## Pd₂₁Mg₂P₆ (space group Fm-3m)
r²SCAN results
states at the Fermi level per eV per atom of its element (Pd 4d): 0.21
states at the Fermi level per eV per atom of its element (P 3p): 0.24

## MgCuO₂ (space group Cmme)
r²SCAN results
elastic constant (C11): 265 GPa
elastic constant (C12): 121 GPa
elastic constant (C13): 73.0 GPa
elastic constant (C22): 358 GPa
elastic constant (C23): 114 GPa
elastic constant (C33): 249 GPa